First-principles data

With ωB97M-V//ωB97X-D3(BJ), we obtain for the gas-phase ligand exchange Ru(CH2CHCH2)2(cod) + SiH2Cl2 → Ru(CH2CHCH2)(cod)Cl + SiH2ClCH2CHCH2 (cod: 1,5-cyclooctadiene) (remark: not checked against measurements) an enthalpy change of the reaction at 298 K of 77.9 kJ/mol, a reaction free energy ΔG at 100 °C and 1 bar of 56.7 kJ/mol, a reaction free energy ΔG at 200 °C and 1 bar of 52.0 kJ/mol, a reaction free energy ΔG at 300 °C and 1 bar of 47.5 kJ/mol and a reaction free energy ΔG at 400 °C and 1 bar of 43.2 kJ/mol.